{"compound": "interstitial F in a-InGaZnO4 at a reduced density of 4.75 g/cm³", "system": "site average", "method": "r2SCAN + transition-state theory", "remark": "a learned potential made the glass; not checked against measurements; a lower hop is often missed; one hop doesn't show how mobile it is; leaves out hops that are too fast for the theory, which lowers the mean", "log₁₀(k/s⁻¹) for the lowest-barrier F hop to another site, q = -1, 100 °C": 0.2, "log₁₀(k/s⁻¹) for the lowest-barrier F hop to another site, q = -1, 250 °C": 3.8, "log₁₀(k/s⁻¹) for the lowest-barrier F hop to another site, q = -1, 400 °C": 5.8}
{"compound": "GaN", "space_group": "P63mc", "system": "recoiling N atom, wurtzite structure, bonded to 4 Ga, 192-atom cell at 0 K, kicked about 3° off the line of one of its bonds, towards that neighbour, 3° from pointing at a bonded neighbour, 71° from the c axis, on a line that passes 0.1 Å from the Ga atom 1.9 Å ahead, one trajectory after a recoil of 29.7 eV", "method": "r2SCAN molecular dynamics", "distance of the primary knock-on atom (PKA) from its initial position at 294.33 fs [Å]": 4.31, "distance of the primary knock-on atom (PKA) from its initial position at 438.19 fs [Å]": 4.50}
{"compound": "diamond cubic silicon", "system": "Au_Si–Te_Si, charge +1, spin 1, about C3v symmetry, nucleus: Si with 4 Si at 2.34 to 2.36 Å, 3.86 Å from the atom with the most spin, mean of 6 alike", "method": "hybrid DFT (HSE06)", "remark": "the ground state is unsure; the isotropic part lacks core polarization", "²⁹Si isotropic hyperfine coupling constant [MHz]": -6.48, "²⁹Si anisotropic HFCC A_aniso (A∥ = A_iso + 2A_aniso) [MHz]": -2.16}
{"compound": "a-Al2O3 between platinum (111) contacts", "system": "O atom (bonded to 3 Al at 1.78 to 1.84 Å; 4.8 Å into the amorphous Al2O3 from the electrode's outer plane) in a stack", "method": "PBEsol ΔSCF on r2SCAN geometries", "remark": "atoms' shifts narrowly missed their lab check; one small model of the interface; the shift's zero is unsure by a few tenths of an eV", "O 1s CLS vs. mean BE in a-Al2O3 at 3–5.5 Å from the metal [eV]": 0.20, "initial-state O 1s CLS relative to the average line 3 to 5.5 Å into the amorphous Al2O3 from the metal [eV]": 0.05, "final-state part of the O 1s CLS (vs. a-Al2O3 mean, 3–5.5 Å from the metal) [eV]": 0.15}
{"compound": "one Sb atom on a substrate-free GaS single layer with an isolated S vacancy in the uppermost S plane", "method": "HSE06+rVV10 on r2SCAN+rVV10 geometries", "remark": "not checked against measurements; may not be converged", "activation energy for penetration of the sheet from its lowest-energy site [eV]": 4.10}
{"compound": "wet-etch step in which aqueous HF2⁻ breaks the Ge-O bond of the GeO cluster model Ge(OH)-OGeOH", "system": "extra explicit waters: 3, etchant: 1 M, mechanism: associative", "method": "LC-ωPBE-D3(BJ)/SMD//B3LYP-D4", "remark": "this method missed its lab check", "ΔG of the reactant complex vs. separated reactants (25 °C) [kJ mol⁻¹]": 31.3, "relative Gibbs energy of intermediate 1 (adduct, 25 °C, separated reactants = 0) [kJ mol⁻¹]": -15.0, "Gibbs free energy change from the isolated reactants to the second transition state (hydrogen transfer) at 25 °C [kJ mol⁻¹]": -7.7, "Gibbs free energy change from the separated reactants to the second intermediate, an adduct, at 25 °C [kJ mol⁻¹]": -16.9, "Gibbs energy of the third transition state relative to the separated reactants (2 Ge-O bonds form and Ge-O breaks, 25 °C) [kJ/mol]": 33.7, "ΔG of the product complex vs. separated reactants (25 °C) [kJ mol⁻¹]": -40.4}
{"compound": "indium gallium oxide (amorphous, 1 In per 5 Ga)", "system": "O vacancy with one H 3.9 Å away (charge 0; as H on metal; the missing O was bonded to 1 In and 2 Ga; the metals nearest to the vacant site are Ga at 1.8 Å, In at 1.8 Å, Ga at 2.3 Å, In at 3.3 Å and Ga at 3.5 Å)", "method": "hybrid DFT (HSE06)", "remark": "not checked against measurements; a learned potential made the glass; a separate and much higher structure than the next lower charge's", "energy above the average of the two neighbouring charge states (positive values indicate a form that is never stable) [eV]": 2.35}
{"compound": "the reaction Cu(hfac)(cod)(g) + 3 [Al(CH3)2Cl]2(g) → CuAl2(s) + Al(hfac)(CH3)2(g) + 3 Al(CH3)Cl2(g) + cod(g) + 7/3 CH3CCH(g) + 35/6 H2(g)", "system": "cod: 1,5-cyclooctadiene, hfac: hexafluoroacetylacetonate", "method": "ωB97M-V with measured sublimation enthalpies and rev-vdW-DF2's formation energy of the solid", "remark": "this method missed its lab check", "change in enthalpy on reaction, ΔH, at 298 K [eV]": 8.50}
{"compound": "heavily Ge-doped diamond (Fd-3m, doping concentration 2.8 × 10²¹ cm⁻³, 1.56% of C lattice sites)", "system": "periodically doped with neutral impurities, r2SCAN cell parameters from before doping, excluding SOC", "method": "TASK on r2SCAN geometries", "remark": "not checked against measurements", "number of mobile carriers per dopant in the bands of the host": 0.00}
{"compound": "H diffusion along the coincidence interface of Mo(110) with Si-terminated 3C-SiC(111)", "system": "lattices matched 6:5 by surface cells, in-plane rotation 19.5°, SiC lattice strained to fit by 2.3% and 0.2%", "method": "DFT (r2SCAN)", "remark": "this method missed its lab check; an idealized interface", "hydrogen interstitial migration energy in the [-111] direction [eV]": 0.49, "hydrogen interstitial migration energy in the [1-12] direction [eV]": 0.49}
{"compound": "α-cristobalite SiO2(101) with 4.9 single silanols per nm²", "system": "band of the antisymmetric deformation of CH3 bonded to C (2 modes per cell) at the reacting site after the step O-SiMe3* + ZnEt2 → O-ZnEt* + SiMe3Et (earlier: SiMe3(NMe2) binds at O-H and loses NMe2 as HNMe2), 1.6 nm² cell", "method": "rev-vdW-DF2", "remark": "such values missed their lab check in r2SCAN+rVV10; the product may have lower forms", "harmonic vibrational frequency (intensity-weighted average) [cm^-1]": 1447}
{"compound": "polar o-ZrO2 with 12.5% of the cations replaced by Sc and 3.12% of the O sites left vacant as compensation", "system": "one Zr28Sc4O62 quasi-random supercell as a single-domain (001) film, equibiaxial strain of 0%, Voigt axes set with 1 on the long axis and 3 on the polarization vector counted from the fluorite structure", "method": "r2SCAN+rVV10", "clamped-ion component C33 of the elastic tensor [GPa]": 432}